Computed values

| compound | space group | method | shear modulus [GPa] | Young's modulus [GPa] |
|---|---|---|---|---|
| Ca2RhCu3 | R-3m | r2SCAN | 36 | 96 |